We ran r²SCAN+rVV10 on the (001) surface of KTlGa2Te3 in C2/m (remark: may be polar) and found that its surface energy is 0.61 J/m².

We ran r²SCAN+D4 on a MoO₃-II(001) slab in P2₁/m, monoclinic and found that its surface energy is 0.17 J/m².

We ran r²SCAN on a TaMo₈Fe(312) slab in P4/m, tetragonal and found that its surface energy is 3.09 J/m².

When the (100) surface of K₅CuO₂(O₂) in Cc, monoclinic is calculated with r²SCAN+U (remark: perhaps lowered by a distortion), the surface energy is 0.36 J/m².

We ran r²SCAN on a Sr₃TiV₂O₉(01-12) slab in P-3m1, trigonal and found that its surface energy is 1.11 J/m².

We ran r²SCAN on a SrLa₂Si₂S₂(10-14) slab in R-3m, rhombohedral and found that its surface energy is 0.67 J/m².

When an In₃SbO₆(21-31) slab in R-3, rhombohedral is calculated with r²SCAN (remark: may be polar), the surface energy is 0.53 J/m².

We ran r²SCAN on a Ho₂Ir(010) slab in Pnma, orthorhombic and found that its surface energy is 1.13 J/m².

When a ScW₂C₃(10-10) slab in P6₃/mmc, hexagonal is calculated with PBEsol, the surface energy is 2.94 J/m².

We ran r²SCAN+rVV10 on a Zr₃Ag(100) slab in Pm-3m, cubic and found that its surface energy is 1.86 J/m².

We ran r²SCAN on a Li₄Al₈Nb₃VN₁₆(001) slab in P2₁, monoclinic and found that its surface energy is 1.86 J/m².

When an AlVO₂(OH)₂(100) slab in C2/m, monoclinic is calculated with r²SCAN+rVV10, the surface energy is 0.67 J/m².

We ran r²SCAN on the (010) surface of Sc3TaO7 in C2/m and found that its surface energy is 1.01 J/m².

We ran r²SCAN+rVV10 on an ordered Hg₀.₂₅Zn₀.₇₅Sb₂(103) slab in P2₁, monoclinic (remark: perhaps lowered by a distortion) and found that its surface energy is 0.51 J/m².

We ran r²SCAN on a Na₂BaO(110) slab in I4/mmm, tetragonal and found that its surface energy is 0.27 J/m².

When a BaSn(BO₃)₂(10-17) slab in R-3, rhombohedral is calculated with r²SCAN, the surface energy is 0.85 J/m².

We ran r²SCAN on the (11-23) surface of K6O in P-3m1 and found that its surface energy is 0.05 J/m².

When the (010) surface of Os8Al4Ge3Si6 in Cc is calculated with r²SCAN, the surface energy is 2.28 J/m².

We ran r²SCAN on a CaIn₄Pb₅(113) slab in P4/mmm, tetragonal and found that its surface energy is 0.40 J/m².

We ran r²SCAN on a Cs₃WMoN₅(11-23) slab in R3c, rhombohedral (remark: may be polar) and found that its surface energy is 0.82 J/m².

When a Sn₄Ge₄SeS₇(001) slab in Pm, monoclinic is calculated with r²SCAN+rVV10, the surface energy is 0.29 J/m².

When a Mo₄RuSi₃(101) slab in I4/mcm, tetragonal is calculated with r²SCAN, the surface energy is 2.25 J/m².

We ran LDA on the (012) surface of U8VMo2Tc in Pmmm and found that its surface energy is 2.64 J/m².

When a ScNb₄Te₄(120) slab in I4/m, tetragonal is calculated with r²SCAN+rVV10 (remark: perhaps lowered by a distortion), the surface energy is 0.98 J/m².

We ran r²SCAN+rVV10 on the (210) surface of KHTe in Pbca and found that its surface energy is 0.23 J/m².

When an AcIn₃(0001) slab in P6₃/mmc, hexagonal is calculated with r²SCAN+rVV10, the surface energy is 0.97 J/m².

When a NdCuSb₂(201) slab in P4/nmm, tetragonal is calculated with r²SCAN, the surface energy is 0.86 J/m².

When the (110) surface of GaTiTaO6 in P42nm is calculated with r²SCAN, the surface energy is 0.83 J/m².

When the (0001) surface of KCoMn2O6 in P-31m is calculated with r²SCAN+U, the surface energy is 0.44 J/m².

We ran r²SCAN+rVV10 on a Pt₄Zn₃Ga(100) slab in Pmmm, orthorhombic and found that its surface energy is 1.74 J/m².

When a Mg₄Ni₆Ge₂AsO₁₆(001) slab in C2/m, monoclinic is calculated with r²SCAN, the surface energy is 1.55 J/m².

When a BeAl₂Ta₂O₉(010) slab in Cc, monoclinic is calculated with r²SCAN, the surface energy is 1.71 J/m².